amorphous phase of InGaZnO4 (270 K/ps quench), O atom (bonded to 1 In and 2 Ga; 2.70 Å from the defect) at interstitial H (charge -1; as H on metal; nearest metals Ga at 1.7 Å, Ga at 1.8 Å, Ga at 2.5 Å, In at 2.8 Å and Ga at 3.2 Å) by LAK on r2SCAN geometries (remark: such values missed their lab check; a learned potential made the glass; usually not the lowest form at this charge; includes a lasting rearrangement of the glass) => ¹⁷O C_Q 4.94 MHz